amorphous zirconium lanthanum barium germanium oxide (Zr0.4La0.38Ba0.15Ge0.07O1.66)
functional: r2SCAN+rVV10
remark: a learned potential made the glass
mass density (ρ): 5.63 g/cc

amorphous Te-Sb-Ge (37 at.% Sb and 18 at.% Ge, balance Te)
functional: r2SCAN+rVV10
remark: a learned potential made the glass
mass density (ρ): 5.806 g/cc
Young's modulus: 24.861 GPa
mean coordination number: 2.870
bond length averaged over all bonds: 2.830 Å
energy of formation from the elements: 0.055 eV per atom

amorphous Si47Y41Al12 oxynitride with 37% N
functional: a learned potential
mass density (ρ): 3.927 g/cc
number density (ρN): 77.442 atoms/nm³
average coordination number of the cations: 5.070